Computed values

Compound & Space group & Case & Functional & Remark & Result & observed \\
\hline
GeBiSbTe4 & R3m & - & r2SCAN meta-GGA & - & hole mass (harmonic mean over directions) 0.470 m_e & - \\
Ni3Sn4 & C2/m & - & GGA-PBE & - & formation energy -0.2 eV/atom & formation enthalpy -168 kJ/mol (298 K) \\
NbTaTiC3 & P3m1 & - & GGA-PBE & - & density of states within about 0.2 eV of the Fermi level 0.316 states/eV per atom & - \\
IrHfSi2 & Pmn2_1 & As-on-Si substitution (next to 3 Hf, 4 Ir and 3 Si), 1 in 16 & GGA-PBE & - & lattice constant a 4.058 Å; lattice constant b 5.760 Å; lattice constant c 5.314 Å; mean distance from the doped site to its 10 nearest neighbours 2.718 Å; change in volume per atom 0.849 % & - \\
Ca3CO & Pm-3m & - & GGA-PBE & - & longitudinal speed of sound in a polycrystal 7.051 km/s; transverse speed of sound in a polycrystal 4.381 km/s; elastic Debye temperature 542.9 K & - \\
SnInSc6C2 & Fm-3m & - & GGA-PBE & - & highest zone-centre vibration of the computed cell 514.1 cm⁻¹; energy of mixing from Sc3SnC and Sc3InC in the Pm-3m structure -11.23 meV/atom & - \\
Sn8Cu5Au3 & P2/m & In-on-Sn substitution (site 3 of 4), 1 in 16 & GGA-PBEsol & - & density of states within about 0.4 eV of the Fermi level 0.341 states/eV per atom & - \\
GaInSbAs & P3m1 & (11-20) slab, 8.7 Å film & GGA-PBE & - & mean distance to the nearest neighbour 2.572 Å; distance between the film's outermost nuclei 7.129 Å; shortest distance between two atoms 2.449 Å & - \\
alpha-ThSi2-type lanthanum disilicide & - & (100) slab, 4.3 Å film & r2SCAN+SOC & doubtful: it includes the strain energy of another functional's geometry & surface energy 1.1 J/m2 & - \\
AlGaN2 & P-4m2 & (100) slab, 14.1 Å film & DFT-LDA & - & ionization potential 5.9 eV & - \\
Ni2Al3 & - & thin (0001)-oriented layer, about 10 Å thick, with Ti for the outermost Al & GGA-PBEsol & - & work function 2.6 eV & - \\
SnGeSi4N8 & Pm & neutral Si vacancy (site 1 of 4), 28-atom cell & AM05 & - & net spin moment of the cell 3.998 μB; largest spin moment on one atom 0.894 μB & - \\
Pt4Ru & I4/mmm & (110) slab, 5.9 Å film & GGA-PBEsol & doubtful: it includes the strain energy of another functional's geometry & surface energy 2.5 J/m2 & - \\
zinc-blende gallium bismuthide & F-43m & Se-on-Bi substitution, 25% Se & r2SCAN meta-GGA & doubtful & density of states within about 0.4 eV of the Fermi level 0.247 states/eV per atom & - \\
Sn3S2Se4 & P3m1 & neutral vacancy on the S sublattice (site 1 of 2), 36-atom cell & PBE+D3(BJ) & - & mean outward shift of the defect site's first shell of neighbours 0.037 Å; largest shift of a host atom 0.682 Å & - \\
BaLiP & P31m & Ge-on-P substitution (next to 3 Ba and 6 Li), 1 in 9 & GGA-PBEsol & - & lattice constant a 7.565 Å; lattice constant c 4.548 Å; mean distance from the doped site to its 9 nearest neighbours 3.018 Å; change in volume per atom 0.916 % & - \\
GeSiC2 & R3m & (11-20) slab, 9.5 Å film, hydrogen-capped & HSE06@PBE & - & ionization potential 5.4 eV & - \\
Sn2Mg3Pd3 & Pmm2 & Al-on-Sn substitution (site 2 of 2), 25% Al & GGA-PBE & - & density of states within about 0.4 eV of the Fermi level 0.314 states/eV per atom & - \\
MoSiC2 & R3m & - & GGA-PBE & without LO-TO splitting & highest zone-center phonon 764 cm-1 & - \\
GeSb2Se4 & R3m & neutral vacancy on the Se sublattice (site 1 of 4), 28-atom cell, from the pure elements & vdW-DF-cx & doubtful: it includes the strain energy of another functional's geometry & formation energy 2.2 eV & - \\
GaAl5N6 & P31m & Zn-on-Al substitution (site 2 of 2), 20% Zn & GGA-PBE & - & calculated widest gap near the Fermi level 3.406 eV; calculated gap between filled and empty levels 0.000 eV & - \\
Mg2CdZnS2O2 & Pm & - & GGA-PBEsol & doubtful & hole mass (harmonic mean over directions) 0.587 m_e & - \\
Al4GaSb5 & R3m & - & GGA-PBEsol & - & hole mass (harmonic mean over directions) 0.129 m_e; shear modulus (Hill average) 29.25 GPa; Young's modulus (Hill average) 74.21 GPa; elastic constant C11 97.62 GPa; elastic constant C12 34.19 GPa & - \\
wurtzite GaP & P63mc & (11-20) surface, 7.7 Å film & RPBE+D3 & - & electron affinity 3.7 eV & GaP (cubic, F-43m): electron affinity 4 eV \\